PET-OMat-S (machine-learned potential) run on β-tin Si (I41/amd), (110) surface, 11.8 Å film finished: surface energy σ = 1.08 J m-2; vs measured: Si (Fd-3m): surface energy 1.81 J/m² (single crystal, (110) face, double cantilever beam)
GGA-PBE run on half-Heusler PtYSb, (110)-oriented surface, 13.9 Å film (remark: doubtful: it includes the strain energy of another functional's geometry) finished: surface energy σ = 1.11 J m-2
MACE-MPA-0 (machine-learned potential) run on Bi₂Ni₂TiMg (R3m, no. 160), (112̄0)-oriented surface, 8.6 Å film finished: surface energy σ = 0.82 J m-2
GGA-PBE run on θ-Al₂O₃, (001)-oriented surface, 16.5 Å film finished: surface energy σ = 1.42 J m-2; vs measured: Al2O3 (phase not stated): mean surface energy 0.9 J/m²
GGA-PBE run on fcc Cu, (001)-oriented surface, 10.9 Å film finished: surface energy σ = 1.44 J m-2; vs measured: Cu (Fm-3m): mean surface energy 1.725 J/m² (crystal-vapour)
r²SCAN run on In₄P₂AsSb (Cm, no. 8), (010)-oriented surface, 4.4 Å film (remark: doubtful: it includes the strain energy of another functional's geometry) finished: surface energy σ = 0.46 J m-2
PBEsol+D3(BJ) run on TlAgSe₂ (R3m, no. 160), (112̄0)-oriented surface, 4.3 Å film (remark: doubtful: it includes the strain energy of another functional's geometry) finished: surface energy σ = 0.48 J m-2
PET-OMat-S (machine-learned potential) run on Nb2CN (Imm2), (100) surface, 7.5 Å film finished: surface energy σ = 2.67 J m-2
PET-OMat-S (machine-learned potential) run on Ti₄CN₃ (P4/mmm, no. 123), (110)-oriented surface, 8.5 Å film finished: surface energy σ = 1.16 J m-2
MACE-MPA-0 (machine-learned potential) run on Zr₆CN₅ (C2/m, no. 12), (100)-oriented surface, 9.7 Å film finished: surface energy σ = 2.33 J m-2
PET-OMat-S (machine-learned potential) run on HfTiGe2 (Amm2), (010) surface, 5.7 Å film finished: surface energy σ = 1.51 J m-2
GGA-PBEsol run on Ni₃Pd₂ (Immm, no. 71), (001)-oriented surface, 6.6 Å film finished: surface energy σ = 1.93 J m-2
MACE-MPA-0 (machine-learned potential) run on MoWSi₄ (C2/m, no. 12), (100)-oriented surface, 7.8 Å film finished: surface energy σ = 2.31 J m-2
GGA-PBE run on Li₂ClBr (P3m1, no. 156), (112̄0)-oriented surface, 4.0 Å film (remark: doubtful: it includes the strain energy of another functional's geometry) finished: surface energy σ = 0.15 J m-2
MACE-MPA-0+D3(BJ) (machine-learned potential) run on Ga₃As₂Sb (Cc, no. 9), (010)-oriented surface, 3.6 Å film finished: surface energy σ = 0.63 J m-2
PW91 run on Lu2Si2O7 (C2/m), (110) surface, 15.9 Å film (remark: doubtful: it includes the strain energy of another functional's geometry) finished: surface energy σ = 1.07 J m-2